[LAK] rock-salt tin monoselenide, (001) face, 12.0 Å thin film (remark: doubtful: it includes the strain energy of another functional's geometry): surface energy = -0.1 J/m²
[DFT-PBEsol] GaBAs2 in R3m, (11-20) surface, 7.4 Å film: surface energy = 0.6 J/m²